compound, case, method, remark, result
amorphous indium-zinc oxide (1:3 In:Zn), "In atom (bonded to 4 O and 1 H; to 5 O without the defect; 2.02 Å from the defect) at an O vacancy holding one H (charge +1; as H on metal; the missing O was bonded to 1 In and 3 Zn; nearest metals Zn at 1.8 Å, In at 2.1 Å, Zn at 2.5 Å, Zn at 2.6 Å and Zn at 2.9 Å)", LAK on r²SCAN geometries, "such values missed their lab check, which had only other elements; a learned potential made the glass; the sign means little, as η is near 1", quadrupole coupling C_Q of ¹¹⁵In -176 MHz
amorphous 5:1:6 indium-gallium-zinc oxide, "In atom (bonded to 5 O at 2.09 to 2.26 Å), quenched, defect-free, sample ID 7", LAK on r²SCAN geometries, "such values missed their lab check, which had only other elements; a learned potential made the glass; the sign means little, as η is near 1", quadrupole coupling C_Q of ¹¹⁵In 252 MHz
amorphous 4:1:1 indium-gallium-zinc oxide, "In atom (bonded to 4 O at 2.03 to 2.13 Å), quenched, defect-free, sample ID 7", r²SCAN with semicore states, "such values missed their lab check, which had only other elements; a learned potential made the glass", quadrupole coupling C_Q of ¹¹⁵In -262 MHz
amorphous In-Ga oxide (In:Ga = 3:1), "In atom (bonded to 6 O at 2.12 to 2.52 Å), defect-free, quenched sample 5", LAK on r²SCAN geometries, "such values missed their lab check, which had only other elements; a learned potential made the glass", quadrupole coupling C_Q of ¹¹⁵In 269 MHz
underdense amorphous InGaZnO4 of density 4.75 g/cm³, "In atom (bonded to 5 O; 3.67 Å from the defect) at an O vacancy with one H 4.1 Å away (charge +1; as H on metal; the missing O was bonded to 2 Ga and 1 Zn; the metals nearest to the vacant site are Zn at 2.0 Å, Ga at 2.5 Å, Ga at 3.3 Å, In at 3.6 Å and In at 3.7 Å)", HSE06 on r²SCAN geometries, "such values missed their lab check, which had only other elements; a learned potential made the glass; includes a lasting rearrangement of the glass", quadrupole coupling C_Q of ¹¹⁵In 327 MHz
amorphous In-Zn oxide (In:Zn = 2:1), "In atom (bonded to 5 O; 2.97 Å from the defect) at interstitial H (charge -1; as a hydroxyl; nearest metals Zn at 2.4 Å, Zn at 2.7 Å, Zn at 2.7 Å, In at 2.8 Å and In at 2.9 Å)", HSE06 on r²SCAN geometries, "such values missed their lab check, which had only other elements; a learned potential made the glass; it may ionize in a larger cell; metals trap two of the electrons, and in HSE06 such forms are almost never as stable as charge +1; includes a lasting rearrangement of the glass", quadrupole coupling C_Q of ¹¹⁵In -66 MHz
amorphous indium-gallium oxide (1:2 In:Ga), "In atom (bonded to 6 O; to 5 O without the defect; 3.23 Å from the defect) at an O vacancy (charge +2; the missing O was bonded to 3 Ga; nearest metals Ga at 2.0 Å, Ga at 2.1 Å, Ga at 2.2 Å, In at 3.2 Å and Ga at 3.7 Å)", r²SCAN, "such values missed their lab check, which had only other elements; a learned potential made the glass; includes a lasting rearrangement of the glass; the sign means little, as η is near 1", quadrupole coupling C_Q of ¹¹⁵In -302 MHz; field-gradient asymmetry η 0.97
amorphous In-Ga oxide (In:Ga = 2:1), "In atom (with a share of the trapped electrons; neighbours O at 2.18, 2.20, 2.23 and 2.27 Å; nearest metal Ga at 2.64 Å; 2.55 Å from the defect) at interstitial H (charge -1; as a hydroxyl; nearest metals In at 2.6 Å, In at 2.8 Å, In at 2.8 Å, In at 2.8 Å and Ga at 2.8 Å)", r²SCAN, "such values missed their lab check, which had only other elements; a learned potential made the glass; metals trap two of the electrons, and in HSE06 such forms are almost never as stable as charge +1; includes a lasting rearrangement of the glass", quadrupole coupling C_Q of ¹¹⁵In -201 MHz; field-gradient asymmetry η 0.58